First-principles data

CdMgHg8Se8Te2 [C2, No. 5]
functional: r²SCAN
formation energy referenced to the Imm2 phases of Hg4CdSe4Te and Hg4MgSe4Te: 0.285 meV per atom